DFT results

[WC] ferrite (elemental iron), (001)-oriented surface, 14.2 Å film (remark: doubtful: it includes the strain energy of another functional's geometry): surface energy = 2.99 J/m2; vs lab value: Fe (Im-3m): mean surface energy 2.1 J/m² (generally measured just below the melting point)